SrAu2Ga2 (#129) by r²SCAN → absorption of a small sphere in water (400 to 700 nm) 22 μm²/μm³, absorption of a small sphere in water (700 to 1350 nm) 4.4 μm²/μm³